PdPtCo2Ge2 (P4mm), neutral Co-on-Pd antisite, 24-atom cell by DFT-HSE06 (remark: doubtful: the cells may be in different spin or electronic states, so their differences needn't come from the stated change) => density of states within about 0.4 eV of the Fermi energy 0.268 states/eV per atom, spin polarization around the Fermi energy 2.34 %, cell spin magnetic moment 13.02 μB, largest on-site spin moment 2.100 μB
Co₂ZrBSi (I4mm), Ga replacing B, 1 in 5 by DFT-HSE06 => density of states within about 0.4 eV of the Fermi energy 0.287 states/eV per atom
Sn2Ge3 (C2), Sb substituting for Sn (next to 2 Ge and 2 Sn), 1 in 12 by DFT-PBEsol => density of states within about 0.4 eV of the Fermi energy 0.184 states/eV per atom
Zn₂Ni₆C (P4/mmm), neutral Ni vacancy (12-fold site), 36-atom cell by vdW-DF2 (remark: doubtful: the average over energy may be far from the value at the Fermi level itself, and can even change the other way) => density of states within about 0.4 eV of the Fermi energy 0.624 states/eV per atom
Pt2Si (I4/mmm), Rh substituting for Si, 1 in 8 by DFT-PBEsol => density of states within about 0.4 eV of the Fermi energy 0.503 states/eV per atom
NiSi2 (Fm-3m), Cu substituting for Si, 1 in 32 by AM05 (remark: doubtful) => density of states within about 0.4 eV of the Fermi energy 0.286 states/eV per atom
W₄SrO₁₂ (Im3̄m), neutral interstitial C, 34-atom cell by optB88-vdW (remark: doubtful: the cell's symmetry or starting geometry may have kept it from a lower structure) => density of states within about 0.4 eV of the Fermi energy 0.358 states/eV per atom
InZr₂S₄ (P2/m), neutral Zr vacancy (site 1 of 2), 28-atom cell by DFT-PBEsol => density of states within about 0.4 eV of the Fermi energy 0.102 states/eV per atom
VW2 (I4/mmm), Ti substituting for V, 1 in 9 by DFT (LDA) => density of states within about 0.4 eV of the Fermi energy 0.600 states/eV per atom
Nb5Rh (P2/m) by GAM => density of states within about 0.4 eV of the Fermi energy 0.945 states/eV per atom
Cu₆Ni₆La (C2/m), Co replacing Ni (12-fold site), 1 in 12 by TM => density of states within about 0.4 eV of the Fermi energy 0.821 states/eV per atom, spin polarization around the Fermi energy -12.56 %, largest on-site spin moment 1.591 μB
Al₅Ag₆ (Cm), neutral Ag vacancy (site 1 of 6), 33-atom cell by r2SCAN+D4 => density of states within about 0.4 eV of the Fermi energy 0.302 states/eV per atom
Y₈Ge₅Te (I4̄), neutral Te interstitial, 28-atom cell by DFT-HSE06 => density of states within about 0.4 eV of the Fermi energy 0.527 states/eV per atom
Fe6ZrGe4 (R-3m) by DFT-r2SCAN (remark: not the ground state) => density of states within about 0.4 eV of the Fermi energy 0.474 states/eV per atom, spin polarization around the Fermi energy -36.38 %, largest on-site spin moment 2.801 μB
Sn3Si4C3 (Cm) by DFT-r2SCAN => density of states within about 0.4 eV of the Fermi energy 0.168 states/eV per atom
Al₈Ni₄RhCo (P2/m) by DFT-r2SCAN => density of states within about 0.4 eV of the Fermi energy 0.235 states/eV per atom, mixing energy relative to CoNi₂Al₄ and RhNi₂Al₄ in the R3̄m structure 1.928 meV/atom
Al₃Cu₂ (P3̄m1), Ir replacing Al (11-fold site), 1 in 18 by DFT-PBEsol => density of states within about 0.4 eV of the Fermi energy 0.233 states/eV per atom
La3Cu8Zn (P3m1), neutral La vacancy (next to 12 Cu, 1 La and 3 Zn), 36-atom cell by r2SCAN+SOC => density of states within about 0.4 eV of the Fermi energy 0.529 states/eV per atom
V6MnIn (Pm-3), Ti substituting for Mn, 1 in 4 by DFT-r2SCAN => density of states within about 0.4 eV of the Fermi energy 1.049 states/eV per atom
TiMo2Ge6 (C222), Al substituting for Ge (next to 5 Ge, 2 Mo and 3 Ti), 1 in 24 by DFT-PBEsol => density of states within about 0.4 eV of the Fermi energy 0.409 states/eV per atom
Ba2Zn4AlSn3 (P-4m2), neutral Sn vacancy (4-fold site), 30-atom cell by r2SCAN+SOC => density of states within about 0.4 eV of the Fermi energy 0.313 states/eV per atom
ZnNi₅Sc₄ (P4/mmm), neutral Zn vacancy, 40-atom cell by r2SCAN+rVV10 => density of states within about 0.4 eV of the Fermi energy 0.618 states/eV per atom
r-Al₂Ti, Mg replacing Ti, 25% Mg by HISS => density of states within about 0.4 eV of the Fermi energy 0.288 states/eV per atom
Hf₅Te₄ (I4/m), La replacing Hf (13-fold site), 20% La by r2SCAN+SOC => density of states within about 0.4 eV of the Fermi energy 0.740 states/eV per atom
Pd2Se3S (P-3m1) by vdW-DF3-opt1 => density of states within about 0.4 eV of the Fermi energy 0.391 states/eV per atom
VMo₃S₅Se₃ (P3m1), neutral S-on-Mo antisite defect (site 1 of 3), 36-atom cell by HSE06+D3(BJ) => density of states within about 0.4 eV of the Fermi energy 0.153 states/eV per atom, spin polarization around the Fermi energy 1.68 %, cell spin magnetic moment 3.236 μB, largest on-site spin moment 1.127 μB
Al₂CuAu₇ (I4/mmm), neutral Cu-on-Au antisite defect (11-fold site), 30-atom cell by BEEF-vdW => density of states within about 0.4 eV of the Fermi energy 0.312 states/eV per atom
TiNb3C2N2 (R3m), neutral Ti vacancy, 32-atom cell by TASK => density of states within about 0.4 eV of the Fermi energy 0.296 states/eV per atom
Ti2AlC MAX phase (P63/mmc), Sb substituting for Al, 1 in 8 by r2SCAN-L => density of states within about 0.4 eV of the Fermi energy 0.388 states/eV per atom
In₅NiY₃ (P31m) by DFT (LDA) => density of states within about 0.4 eV of the Fermi energy 0.423 states/eV per atom
Pt₅Co₃ (P4/mmm), Pd replacing Pt (site 3 of 3), 10% Pd by DFT-r2SCAN => density of states within about 0.4 eV of the Fermi energy 0.783 states/eV per atom, spin polarization around the Fermi energy -54.08 %, cell spin magnetic moment 16.12 μB, largest on-site spin moment 2.246 μB
GaRuSr₂ (R3m) by AM05 => density of states within about 0.4 eV of the Fermi energy 0.705 states/eV per atom